{"compound": "(110) tetragonal Mg1 Sc2 Zn1 surface", "space_group": "#123", "system": "4.7 Å slab", "method": "HISS", "electronic DOS in a window of about ±0.2 eV centered on the Fermi energy [states/eV per atom]": 0.519}